Simulation summary

Ge7SnSi2 (Imm2) / GGA-PBE / enthalpy of mixing ΔH_mix from the Cm end members Ge7Si3 and Ge7Sn3: 22.44 meV per atom